## rhombohedral Sb2Te3, substitutional manganese impurity at the antimony site (Mn_Sb)
DD-RSH-CAM results
remark: this charge state isn't settled
minimum Mn–Te interatomic distance in charge state -1: 2.94 angstrom
Mn displacement from the ideal lattice site, charge state -1: 0.13 angstrom